First-principles data

compound & symmetry & functional & cell volume per atom [Å³/atom] \\
\hline
NbMoN & P4/nmm, #129 & GGA-PBEsol & 12.2 \\